## amorphous form of InGaZnO4, Zn atom (bonded to 4 O; 3.15 Å from the defect) at an O vacancy (charge 0; the missing O was bonded to 1 In, 1 Ga and 1 Zn; nearest metals Ga at 1.7 Å, Zn at 1.8 Å, In at 2.4 Å, Zn at 3.2 Å and In at 3.4 Å)
LAK on r2SCAN geometries results
remark: such values missed their lab check; a learned potential made the glass
quadrupole coupling C_Q of ⁶⁷Zn: 23.5 MHz